Computed values

Within DFT-r2SCAN, Sr4InP (space group C2/c) is found to have a shear modulus of elasticity of 10.2 GPa, a tensile modulus of 26.5 GPa, a Poisson's coefficient ν of 0.30, a density ρ of 3.61 g/cm3, a modulus of hydrostatic compression of 21.7 GPa and a universal anisotropy factor AU of 4.1.

Within DFT-r2SCAN, PdRuF6 (space group P-31c) is found to have a shear modulus of elasticity of 22.5 GPa, a tensile modulus of 58.3 GPa, a Poisson's coefficient ν of 0.30, a density ρ of 5.15 g/cm3, a modulus of hydrostatic compression of 47.2 GPa and a universal anisotropy factor AU of 0.89.